Simulation summary

crystal, symmetry, system, functional, Seebeck coefficient with 10²¹ electrons per cm³ at 900 K from the bands alone [μV/K], conductivity mass with 10²¹ electrons per cm³ at 900 K [mₑ], complexity factor with 10²¹ electrons per cm³ at 900 K, peak power factor with electrons at 900 K for 10 fs [μW/(cm K²)], peak power factor with electrons at 900 K for 10 fs along the best axis [μW/(cm K²)], ratio of the best axis's peak power factor with electrons at 900 K to the worst axis's at that doping
SnGeO3, R-3, "temperature: 900, bands: hse06, doping: 21", "Boltzmann transport at a constant relaxation time (r²SCAN's bands fitted to HSE06's, with spin-orbit coupling)", -139, 1.02, 2.4, 55.6, 76.4, 5.5